{"compound": "Si2W", "space_group": "I4/mmm", "system": "platinum interstitial migration", "method": "RPBE on r²SCAN geometries", "remark": "not checked against measurements", "migration barrier (within the (001) plane) [eV]": 3.46, "upper bound on the migration barrier (in all three dimensions) [eV]": 3.83}
{"compound": "the reaction SiCl* + H* → HCl* + Si* on Si-terminated CoSi2(111)", "method": "RPBE//rev-vdW-DF2", "activation barrier from the separately adsorbed reactants [eV]": 1.95}